r2SCAN+D4 predicts that C$_{16}$H$_{6}$Cl$_{2}$N$_{4}$ (P2$_{1}$/c) has a conduction-band effective mass of 2.58 mₑ.

r2SCAN meta-GGA gives ZrSrSO$_{6}$ (P312) a conduction-band effective mass of 0.62 mₑ.

mTASK gives In$_{2}$C$_{3}$N$_{6}$ (C2/m) a conduction-band effective mass of 0.57 mₑ.

r2SCAN+rVV10 predicts that MgCN$_{2}$ (magnesium carbodiimide) (R$\bar{3}$m) (uniaxially strained by -3% along [0001]) has a conduction-band effective mass of 0.97 mₑ.

r2SCAN+rVV10 gives C$_{4}$H$_{9}$PO$_{4}$Se (Pc) (remark: doubtful) a conduction-band effective mass of 2.93 mₑ.

r2SCAN+D3(BJ) predicts that α-diarsenic tritelluride (under +1.5% shear between [001] and [010]) has a conduction-band effective mass of 0.14 mₑ. In experiments on unstrained As2Te3 (C2/m), the electron mass is 0.36 m_e (300 K).

LMBJ predicts that AuSr$_{2}$AsO$_{6}$ (C2/m) (+1.5% biaxial (010) strain at constant perpendicular cell length) has a conduction-band effective mass of 2.70 mₑ.

DFT-LDA gives lithium aluminum selenide (I-42d) (uniaxial [100] strain of -2.4%, laterally clamped) a conduction-band effective mass of 0.38 mₑ.

WC predicts that Na$_{3}$P (trisodium phosphide) (Pm$\bar{3}$m) has a conduction-band effective mass of 0.17 mₑ.

TASK gives CuC2N3 (Cmcm) a conduction-band effective mass of 0.39 mₑ.

DFT (PBEsol) gives LaLuO3 (P3m1) (+1.5% uniaxial strain along [11-20], other dimensions held) a conduction-band effective mass of 1.05 mₑ.

r2SCAN+D4 predicts that C$_{4}$H$_{9}$NSe$_{3}$ (P2$_{1}$2$_{1}$2$_{1}$) has a conduction-band effective mass of 1.70 mₑ.